Calculations on trigonal MnInPaO6 (P312, No. 149) with DFT-HSE06 yield a computed minimum direct energy gap of 3.64 eV and a computed fundamental gap including spin–orbit effects of 3.37 eV.

Calculations on Na3Sc3GeO8 (R-3m) with DFT-r2SCAN yield a computed minimum direct energy gap of 3.53 eV.